Computed values

According to DFT (r2SCAN), orthorhombic hafnium zirconium antimonide HfZrSb in Pnma, no. 62 has a density of 9.73 g/cm³, an energy above competing phases of 1 meV/atom, a cohesive energy of 5.53 eV/atom and a states at Fermi level of 0.75 per eV per atom.
According to DFT (r2SCAN), monoclinic sodium nickel oxide NaNi$_2$O$_4$ in P2/m, no. 10 has a density of 4.47 g/cm³, an energy above competing phases of 16 meV/atom and a cohesive energy of 4.36 eV/atom.
At the DFT (r2SCAN) level, tetragonal Fe$_5$CoGa$_2$ intermetallic in P-4m2, no. 115 shows a density of 8.29 g/cm³, an energy above competing phases of 55 meV/atom, a cohesive energy of 4.32 eV/atom and a states at Fermi level of 0.66 per eV per atom.
According to r2SCAN+rVV10, Mg2ZnS3 in Cmc21 has a density of 2.71 g/cm³, an energy above competing phases of 44 meV/atom and a cohesive energy of 3.84 eV/atom.
According to DFT (r2SCAN), MgZnSn in F-43m has a density of 5.34 g/cm³, an energy above competing phases of 23 meV/atom, a cohesive energy of 2.27 eV/atom and a states at Fermi level of 0.19 per eV per atom.
At the r2SCAN+rVV10 level, rhombohedral calcium bismuth oxide CaBiO$_3$ in R3, no. 146 shows a density of 6.72 g/cm³, an energy above competing phases of 15 meV/atom and a cohesive energy of 4.73 eV/atom.
According to DFT (r2SCAN), trigonal SrAlGeH in P3m1, no. 156 has a density of 4.03 g/cm³, an energy above competing phases of -61 meV/atom and a cohesive energy of 3.52 eV/atom.
At the DFT (r2SCAN) level, tetragonal copper cadmium gallium telluride CuCd$_2$GaTe$_4$ in I-42m, no. 121 shows a density of 5.79 g/cm³, an energy above competing phases of 25 meV/atom and a cohesive energy of 2.68 eV/atom.
In experiments on CaC2 (C2/m), the density is 2.17 g/cm³ (III, X-ray density). According to r2SCAN+rVV10, monoclinic CaC$_2$-III has a density of 2.22 g/cm³, an energy above competing phases of 104 meV/atom and a cohesive energy of 6.02 eV/atom.
According to r2SCAN+U, Li3Ti2V3O10 in C2/m has a density of 3.89 g/cm³ and an energy above competing phases of 56 meV/atom.
At the DFT (r2SCAN) level, rhombohedral copper niobium oxide CuNbO$_3$ in R-3, no. 148 shows a density of 5.97 g/cm³ and a cohesive energy of 5.84 eV/atom.
At the r2SCAN+rVV10 level, Sr2CuO4 in I4/mmm shows a density of 5.61 g/cm³, an energy above competing phases of 24 meV/atom, a cohesive energy of 4.87 eV/atom and a states at Fermi level of 0.17 per eV per atom.